Calculated properties

At the SevenNet-l3i5 (machine-learned potential) level, the neutral Vac_La defect in La2YFe9 (space group R-3m, #166) (supercell size: 36 atoms, reference: pure elements) shows an E_f of 1.16 eV.